Simulation summary

- AlC₅Cr₂Ti₄ in P6₃/mmc: r²SCAN (remark: the magnetic order is undecided) net spin moment 0.34 μ_B/atom
- BiNb₆W in F4₁32: r²SCAN net spin moment 0.00 μ_B/atom
- Ti3Nb2Mn7 in P-3m1: r²SCAN (remark: the magnetic order is undecided) net spin moment 0.24 μ_B/atom
- AlN₆Ta₃ in Ia3̄: r²SCAN net spin moment 0.00 μ_B/atom